According to rev-vdW-DF2, Ga substituting for Zn in CdZnO2 (space group I-42d) (1 in 8) (remark: doubtful: it includes the strain energy of another functional's geometry) has a substitution energy of -1.20 eV.

According to r2SCAN, magnesium substituting for thallium in Tl₂Pd₃Se₄ (space group Fmmm) (1 in 8) has a substitution energy of 0.62 eV.

According to HSE06, Ge substituting for Al in BaZn3Al4 (space group P4/mmm) (1 in 16) (remark: doubtful: it includes the strain energy of another functional's geometry) has a substitution energy of 0.02 eV.

At the MACE-MPA-0 (machine-learned potential) level, Se substituting for Si in Lu2Si2O7 (space group C2/m) (1 in 6) shows a substitution energy of 7.64 eV.